Simulation summary

formula & space group & case & functional & remark & result \\
\hline
a shorted capacitor of polar (Pca21) Hf0.5Zr0.5O2 (001) between Ti-ended TiN(111) electrodes & - & 8 cation planes thick, ordered alloy, rock-salt TiN strained to fit the film, abrupt single-domain model, polarization counted from cubic fluorite, with Zr in place of all the outermost cations at its top interface, at the bottom electrode & PBEsol on r2SCAN+rVV10 geometries & the same calculation in r2SCAN+rVV10 missed its lab check; electrons in the film probably pin an interface's barrier; includes any change in the interface's bonding & change in electron Schottky barrier height on polarization reversal (P away from minus toward the electrode) 0.39 eV \\
alpha-quartz silicon(IV) oxide & P3$_{2}$21 & oxygen vacancy neighboring a substitutional zirconium impurity at the silicon site, total magnetic moment 1 μB for q = +1 and 0 μB for q = 0 & r²SCAN & one charge is never the lowest (negative U); such values missed their lab check & free-to-bound emission linewidth at 0 K (electron capture in charge state +1) 0.70 eV \\
wurtzite ZnO with Cd on 8.33% of the cation sites & - & (0001) film at 0% biaxial strain, one quasi-random Zn44Cd4O48 cell & LDA & not checked against measurements & piezoelectric coupling coefficient k$_{t}$^2 8.0 % \\
Si(SiH$_{3}$)$_{2}$(OH)-H + H2O (aqueous Si–H cleavage, H$_{3}$PO$_{4}$-assisted, Si cluster model) & - & associative pathway, 3 additional explicit waters, etchant concentration 1 mol/L & PBE0-D3(BJ)/SMD//B3LYP-D4 & this method missed its lab check; the change with temperature is unreliable & log10 k (Eyring, per bond, k in s⁻¹, 80 °C, 1 M etchant) -3.3; log10 k (Eyring, per bond, k in s⁻¹, 160 °C, 1 M etchant) -2.3 \\
gas-phase reaction Rh(iPr-amd)3 + NH3 → Rh(NH2)(iPr-amd)2 + HiPr-amd & - & iPr-amd: N,N'-diisopropylacetamidinato & transition-state theory on ωB97M(2)//PBE0-D3(BJ) & not checked against measurements; the saddle lies below the separated products; the barrier from the reactants' complex may be much higher & common logarithm of the pseudo-unimolecular rate constant in s⁻¹ at 300 °C with the co-reactant at 100 Pa -1.2; common logarithm of the pseudo-unimolecular rate constant in s⁻¹ at 400 °C with the co-reactant at 100 Pa 0.7 \\
the reaction Mo(CH2CHCH2)Cp(CO)2* → Mo(cyclo[CCHCHCHCH])(CH2CHCH2)(CO)2* + H* on Mo(321) & - & - & rev-vdW-DF2 & this method missed its lab check & E$_{TS}$ − E(gas-phase reactant) -4.76 eV \\
gas-phase dissociative ionization e⁻ + BH(iPr)2 → BH(iPr) + iPr⁺ + 2 e⁻ & - & - & CCSD(T)//ωB97X-D3(BJ) & not checked against measurements & 0 K thermochemical threshold energy 11.58 eV \\
gas-phase ligand exchange Ru(Me-amd)2(CO)2 + BCl3 → Ru(Me-amd)Cl(CO)2 + BCl2N(C(CH3)(NCH3))(CH3) & - & Me-amd: N,N'-dimethylacetamidinate & PBE0-D3(BJ)//ωB97X-D3(BJ) & not checked against measurements & enthalpy of the singlet transition state for step 2 of 2 relative to the separated reactants at 298 K -25.3 kJ mol⁻¹ \\
SiH$_{3}$N(C(CH$_{3}$)(NCH$_{3}$))(CH$_{3}$)* → Me-amd* + SiH$_{3}$* over NiSi(010), Ni/Si termination, axes b < a < c & - & Me-amd: N,N'-dimethylacetamidinate & harmonic transition-state theory on rev-vdW-DF2 & this method missed its lab check on barriers; it probably has a faster way to split & 200 °C forward rate constant, log10(k/s⁻¹) 8.7; 300 °C forward rate constant, log10(k/s⁻¹) 9.4; 400 °C forward rate constant, log10(k/s⁻¹) 9.9; log10 of the reactive sticking coefficient at 300 °C 0.0 \\
bixbyite diindium trioxide & Ia$\bar{3}$ & substitutional selenium impurity at the oxygen site, total magnetic moment 1 μB for q = +5 and 0 μB for q = +4 & HSE06 & it has rearranged away from the named sites; one charge is never the lowest (negative U); an unsure charge correction; such values missed their lab check & free-to-bound emission linewidth at 0 K (electron capture in charge state +5) 0.43 eV \\
clean Rh(111) & - & C atom (in C8H13Pt; bonded to 3 H and Pt; C-Pt 2.05 Å) of the adsorbed product of the step Pt(MeCp)Me3 → Pt(MeCp)Me2* + Me*, adsorption density 1.01 nm⁻² & r2SCAN ΔSCF on r2SCAN+rVV10 geometries & not checked against measurements; the product may have lower forms; a charge-transfer final state, so the main line may lie higher & C 1s XPS chemical shift vs. C bonded to 3 H and Pt in gas-phase (MeCp)PtMe3 (adsorbate-free surface work function added) -0.72 eV; final-state (screening) part of the C 1s shift (relative to C bonded to 3 H and Pt in gaseous Pt(MeCp)Me3, after adding the adsorbate-free surface's work function) -1.83 eV \\
the gas-phase dissociative ionization e⁻ + Fe(dmbd)(CO)3 → Fe(CO)3⁺ + dmbd + 2 e⁻ & - & dmbd: 2,3-dimethylbutadiene & B2GP-PLYP-D3(BJ)//ωB97X-D3(BJ) & not checked against measurements & 0 K thermochemical threshold energy 11.11 eV \\